{"formula": "4H-SiC", "sg": "P63mc", "case": "Cl on C's site next to Ti on Si's site, 4H polytype, charge -1, spin 1, on the quasi-cubic site of C and the quasi-cubic site of Si, about Cs symmetry, nucleus: Si with 4 C at 1.81 to 1.91 Å, 3.17 Å from the atom with the most spin, mean of 2 alike", "xc": "DD-PBE0 on HSE06 geometries", "remark": "the isotropic part lacks core polarization", "²⁹Si a_iso [MHz]": -8.13, "²⁹Si dipolar hyperfine coupling T (A∥ = a_iso + 2T) [MHz]": -0.53}
{"formula": "diamond cubic Si", "case": "complex formed by substitutional Zn and the Cr interstitial, charge -1, spin 5/2, about C3v symmetry, nucleus: Si with 4 Si at 2.36 Å, 4.53 Å from the atom with the most spin, mean of 3 alike", "xc": "r²SCAN on HSE06 geometries", "remark": "the isotropic part lacks core polarization", "²⁹Si a_iso [MHz]": -4.62, "²⁹Si dipolar hyperfine coupling T (A∥ = a_iso + 2T) [MHz]": -0.12}
{"formula": "Si2N2O", "sg": "Cmc21", "case": "C on N's site next to N on O's site, charge -1, spin 1/2, about C1 symmetry, nucleus: Si with 3 N at 1.62 to 1.76 Å and 1 C at 1.82 Å, 1.82 Å from the atom with the most spin", "xc": "HSE06", "remark": "the isotropic part lacks core polarization", "²⁹Si a_iso [MHz]": 25.9, "²⁹Si dipolar hyperfine coupling T (A∥ = a_iso + 2T) [MHz]": 0.67}
{"formula": "β-Si3N4", "case": "complex formed by Si on the N site and a Ti substitutional on Si, charge 0, spin 1/2, on the N site with 3 Si at a mean 1.73 Å, about Cs symmetry, nucleus: Si with 4 N at 1.71 to 1.75 Å, 3.62 Å from the atom with the most spin, mean of 2 alike", "xc": "PBEsol on HSE06 geometries", "remark": "the isotropic part lacks core polarization", "²⁹Si a_iso [MHz]": -5.69, "²⁹Si dipolar hyperfine coupling T (A∥ = a_iso + 2T) [MHz]": -0.48}